Computed values

amorphous SiO2 with 4.1 OH per nm², reaction [C2H3O2]* + Ru(acac)2(CO)2 → [C2H3O2]Ru(acac)2(CO)* + CO (Ru(acac)2(CO)2 = bis(acetylacetonato)dicarbonylruthenium) at a full inhibitor layer of acetic acid (bound by AcOH + OH* → C2H3O2* + H2O; 3.4 per nm²), 1.45 nm² cell, gas at 10 Pa | transition-state theory on HSE06-D3(BJ)//r²SCAN+rVV10 (remark: not checked against measurements; an unconfirmed saddle; crowded by its periodic images; one patch of a glass that a learned potential made; the slab has a lower form; with estimated vibrations) | log10 of the first-order rate constant for reaction of the adsorbed species, in s⁻¹, at 250 °C: -10.7